Calculated properties

methylated amorphous SiO2 (a model of SiOCH), with 2.8 Si-CH3 and 1.4 OH per nm², bis(ethylcyclopentadienyl)ruthenium adsorbed on a full inhibitor layer of (dimethylamino)dimethyl(octyl)silane (bound by SiMe2(nOct)(NMe2) + H* → SiC10H23* + C2H7N; 0.7 per nm²), 1.45 nm² cell by rev-vdW-DF2//r2SCAN+rVV10 (remark: not checked against measurements; one patch of a glass that a learned potential made; the slab may have a lower form) → non-dissociative adsorption energy (negative if bound) -0.62 eV
bare (0001) face of ruthenium, bis(ethylcyclopentadienyl)ruthenium adsorbed on a full inhibitor layer of trimethylamine (bound by NMe3 → C3H8N* + ½ H2; 3.2 per nm²), A = 1.57 nm² per cell by optB88-vdW//r2SCAN+rVV10 (remark: not checked against measurements) → non-dissociative adsorption energy (negative if bound) -0.95 eV
amorphous Al2O3 with 7.2 OH per nm², MoCl5 adsorbed on a full inhibitor layer of acetic acid (bound by AcOH + OH* → C2H3O2* + H2O; 5.4 per nm²), 1.11 nm² cell by HSE06-D3(BJ)//r2SCAN+rVV10 (remark: not checked against measurements; one patch of a glass that a learned potential made; the reference layer relaxed to a lower form; the slab has a lower form) → non-dissociative adsorption energy (negative if bound) -1.22 eV
bare (110) face of tungsten, (cyclopentadienyl)tris(dimethylamido)hafnium adsorbed on a full inhibitor layer of benzenethiol (bound by PhSH → C6H5* + S* + ½ H2; 2.0 per nm²), A = 1.48 nm² per cell by optB88-vdW//r2SCAN+rVV10 (remark: not checked against measurements) → non-dissociative adsorption energy (negative if bound) -1.16 eV